Simulation summary

Calculations on Zn6S2TeSe3 (P1) with PET-MAD-S 1.6 (machine-learned potential) yield a bulk modulus of 62 GPa.

Calculations on Ga2AlFe9 (P-3m1) with r2SCAN yield a bulk modulus of 170 GPa.

Calculations on TaCs3S2Se2 (Fmm2) with r2SCAN yield a bulk modulus of 15 GPa.

Calculations on Zr2Hf6C4N (C2/m) with PET-MAD-S 1.6 (machine-learned potential) yield a bulk modulus of 143 GPa.

Calculations on Al3GaInP5 (Imm2) with PBEsol yield a bulk modulus of 82 GPa.

With PET-OMat-S+D3(BJ) (machine-learned potential), we obtain for InCuTeS (P1) a bulk modulus of 58 GPa.

Calculations on SrCuBiSe3 (P21/m) with PBEsol yield a bulk modulus of 46 GPa.

With PBEsol, we obtain for Ti3In3Al2 (P-62m) a bulk modulus of 100 GPa.

Calculations on W2Mo2S2Te5Se (Cm) with PET-OMat-S+D3(BJ) (machine-learned potential) yield a bulk modulus of 48 GPa.

Calculations on CsZn2BO3Cl2 (R32) with SevenNet-l3i5 (machine-learned potential) yield a bulk modulus of 23 GPa.

With MACE-MPA-0 (machine-learned potential), we obtain for BiNiIn (F-43m) a bulk modulus of 66 GPa.

Calculations on Zn2SiGeP3Sb (P1) with HISS yield a bulk modulus of 83 GPa.

Calculations on La4Zn4Si3Ge (Imm2) with PET-OMAD-S (machine-learned potential) yield a bulk modulus of 76 GPa.

Calculations on MoZrN (P4/nmm) with PBEsol yield a bulk modulus of 263 GPa.

Calculations on Cd6Ru (Fm-3m) with PET-OMat-S (machine-learned potential) yield a bulk modulus of 76 GPa.

With PBEsol, we obtain for Ni4In3Bi3 (Pm) a bulk modulus of 82 GPa.

With PET-OMat-S (machine-learned potential), we obtain for Ag6Ti2ZrHf3 (Cmm2) a bulk modulus of 109 GPa.

Calculations on In5Zr4Sc (P4/mmm) with PET-OMat-S (machine-learned potential) yield a bulk modulus of 86 GPa.

With PBEsol, we obtain for VCo8 (I4/mmm) (remark: doubtful) a bulk modulus of 237 GPa.

With SevenNet-0 (machine-learned potential), we obtain for Ga2Ni2Sr (I4/mmm) a bulk modulus of 53 GPa.

Calculations on ScHfGe2Sb2 (Imma) with PET-OMAD-S (machine-learned potential) yield a bulk modulus of 92 GPa.

With MACE-MPA-0 (machine-learned potential), we obtain for Pd4SrBa3Te4 (C2) a bulk modulus of 46 GPa.

Calculations on BaSrTl4S4 (P2/m) with r²SCAN+rVV10 yield a bulk modulus of 29 GPa.

With MACE-MPA-0 (machine-learned potential), we obtain for Ir2MgO6 (P4_2/mnm) a bulk modulus of 186 GPa.